- clean (100)-oriented TiN surface, reaction [C5H7O2]* + RuCpEt(CO)2 → [C5H7O2]Ru(C5H5)Et(CO)* + CO (RuCpEt(CO)2 = dicarbonyl(cyclopentadienyl)(ethyl)ruthenium) at a full inhibitor layer of acetylacetone (enol) (bound by Hacac → C5H7O2* + ½ H2; 3.4 per nm²), less one molecule per cell,, 1.78 nm² cell: r2SCAN+rVV10 (remark: not checked against measurements; from a constrained structure, not a true saddle; its electronic state is in doubt; other bonds change too) activation barrier (from the adsorbed state) 3.30 eV
- clean Cu(111) surface, reaction Mn(iPr-amd)2 → Mn(iPr-amd)* + iPr-amd* (Mn(iPr-amd)2 = bis(N,N'-diisopropylacetamidinato)manganese), 1.48 nm² cell: optB88-vdW//r2SCAN+rVV10 (remark: r2SCAN+rVV10 missed its lab check on barriers; crowded by its periodic images; from a constrained structure, not a true saddle; the adsorbed molecule has a nearly broken bond) activation barrier (from the adsorbed state) 0.21 eV
- Si(100)-2×1:H, with a single H on every dimer atom, reaction Ru(acac)2(CO)2 → RuC12H14O6* (in which the surface's Si-Si bond parts; Ru(acac)2(CO)2 = bis(acetylacetonato)dicarbonylruthenium), 2.36 nm² cell: optB88-vdW//r2SCAN+rVV10 (remark: r2SCAN+rVV10 missed its lab check on barriers) activation barrier (from the adsorbed state) 2.15 eV, transition-state energy (relative to the separated reactants) 1.38 eV
- a-Si$_{3}$N$_{4}$ with 4.3 NH$_{2}$/nm² and 4.3 NH/nm², reaction N-H* + Ni(dmap)2 → N-Ni(dmap)* + Hdmap (Ni(dmap)2 = bis(1-dimethylamino-2-propoxo)nickel), 2.33 nm² cell: optB88-vdW//r2SCAN+rVV10 (remark: r2SCAN+rVV10 missed its lab check on barriers; a lower, reacted state exists; a structure isn't fully relaxed; its edge-sharing tetrahedra may be unusually reactive; its electronic state is in doubt; one patch of a glass that a learned potential made; the slab has a lower form) activation barrier (from the adsorbed state) 1.18 eV
- hydroxylated m-ZrO$_{2}$($\bar{1}$11) surface (4.5 bridging OH/nm²), reaction O-H* + MoO2(acac)2 → O-MoO2(acac)* + Hacac (MoO2(acac)2 = bis(acetylacetonato)dioxomolybdenum), 1.33 nm² cell: rev-vdW-DF2//r2SCAN+rVV10 (remark: r2SCAN+rVV10 missed its lab check on barriers; includes a rearrangement of the surface) activation barrier (from the adsorbed state) 0.81 eV
- α-cristobalite SiO$_{2}$(101) slab terminated with NH$_{2}$ at 4.9 groups/nm², reaction N-H* + HfCp(NMe2)3 → N-Hf(NMe2)3* + CpH (HfCp(NMe2)3 = (cyclopentadienyl)tris(dimethylamido)hafnium), 1.63 nm² cell: rev-vdW-DF2//r2SCAN+rVV10 (remark: r2SCAN+rVV10 missed its lab check on barriers; a higher saddle may lie on the way; a lower path may exist; the slab has a lower form; the surface is metastable, as it has a lower form) activation barrier (from the adsorbed state) 1.64 eV, transition-state energy (relative to the separated reactants) 0.88 eV
- bare cubic TaN(100), distorted, reaction Mo(C6H6)2 → C12H11Mo* + H* (by C-H scission, on the surface's metal atoms), 1.54 nm² cell: rev-vdW-DF2//r2SCAN+rVV10 (remark: r2SCAN+rVV10 missed its lab check on barriers; a lower, reacted state exists; a structure isn't fully relaxed; its electronic state is in doubt; the ideal slab's distortion is peculiar to this cell; the saddle may be that of another motion) activation barrier (from the adsorbed state) 1.59 eV
- amorphous HfO2 with 6.7 OH per nm², reaction O-H* + Y(MeCp)3 → O-Y(MeCp)2* + MeCpH (Y(MeCp)3 = tris(methylcyclopentadienyl)yttrium) at a full inhibitor layer of butanethiol (bound by BuSH + OH* → C4H9S* + H2O; 3.3 per nm²), 1.19 nm² cell: r2SCAN+rVV10 (remark: not checked against measurements; a spectator ligand has slipped on or left its metal; a surface atom is drawn up, over an unknown barrier; an unconfirmed saddle; crowded by its periodic images; one patch of a glass that a learned potential made) activation barrier (from the adsorbed state) 2.22 eV
- disordered RuO2 layer on Ru(0001), with 3.8 OH per nm² (a model of ruthenium's native oxide), carrying the product of O-H* + Mo(NMe2)4 → O-Mo(NMe2)3* + HNMe2, reaction Mo(NMe2)3* + H2 → MoH(NMe2)2* + HNMe2, 1.57 nm² cell: r2SCAN+rVV10 (remark: not checked against measurements; one patch of a glass that a learned potential made; the precursor's own reaction is doubtful) activation barrier (from the adsorbed state) 1.79 eV, transition-state energy (relative to the separated reactants) 1.70 eV, reaction energy (from the separated reactants to the adsorbed products) 0.15 eV, reaction energy (from the separated reactants to the separated products) 1.06 eV, desorption energy of the gaseous product 0.91 eV
- Cu2O(100) with 5.6 bridging OH per nm² (a model of copper's native oxide), carrying the product of O-H* + Mo(NtBu)2(NMe2)2 → O-Mo(NtBu)2(NMe2)* + HNMe2, reaction Mo(NtBu)2(NMe2)* + H2 → MoH(NtBu)2* + HNMe2, 1.43 nm² cell: r2SCAN+rVV10 (remark: not checked against measurements; a higher saddle may lie on the way; an approximate top, which may be no true saddle) activation barrier (from the adsorbed state) 0.81 eV, transition-state energy (relative to the separated reactants) 0.71 eV
- amorphous WO3 with 4.1 OH per nm² (a model of tungsten's native oxide), reaction C6H11O* + H2O → C6H12O + OH* at a full inhibitor layer of 3-hexyne (bound by hexyne + H* → C6H11*; 2.7 per nm²), 1.46 nm² cell: HSE06-D3(BJ)//r2SCAN+rVV10 (remark: r2SCAN+rVV10 missed its lab check on layers' densities and losses; one patch of a glass that a learned potential made) activation barrier (from the adsorbed state) 1.60 eV, transition-state energy (relative to the separated reactants) 1.28 eV, reaction energy (from the separated reactants to the adsorbed products) 0.19 eV, reaction energy (from the separated reactants to the separated products) 0.62 eV, desorption energy of the gaseous product 0.43 eV
- clean W(110) surface, reaction C4H11Si* → C4H9* + H2Si* at a full inhibitor layer of butylsilane (bound by SiH3(nBu) → SiC4H11* + ½ H2; 4.7 per nm²), 1.48 nm² cell: optB88-vdW//r2SCAN+rVV10 (remark: r2SCAN+rVV10 missed its lab check on layers' densities and losses; a higher saddle may lie on the way) activation barrier 2.07 eV